First-principles data

r2SCAN meta-GGA predicts that CePSe [C2/m] has a field gradient Vzz (P) of -11.6 ×10²¹ V/m² and a field gradient's asymmetry (P) of 0.65.

r2SCAN meta-GGA predicts that PZT 60/40 [Cmm2] has a field gradient Vzz (Ti) of 1.97 ×10²¹ V/m², a field gradient's asymmetry (Ti) of 0.25, a quadrupole coupling size (Ti) of 11.8 MHz and a highest NQR line (Ti) of 2.51 MHz.

r2SCAN meta-GGA predicts that Ti₆TaSn [Amm2] has a field gradient Vzz (Ta) of 10.8 ×10²¹ V/m², a field gradient's asymmetry (Ta) of 0.10, a quadrupole coupling size (Ta) of 832 MHz, a highest NQR line (Ta) of 178 MHz, a field gradient Vzz (Sn) of -1.34 ×10²¹ V/m² and a field gradient's asymmetry (Sn) of 0.93.

r2SCAN meta-GGA predicts that CsRb2ZnH5 [I4/mcm] has a field gradient Vzz (Cs) of -5.31 ×10²¹ V/m², a field gradient's asymmetry (Cs) of 0.00, a quadrupole coupling size (Cs) of 0.441 MHz, a highest NQR line (Cs) of 0.094 MHz, a field gradient Vzz (Rb) of -3.21 ×10²¹ V/m² and a field gradient's asymmetry (Rb) of 0.00.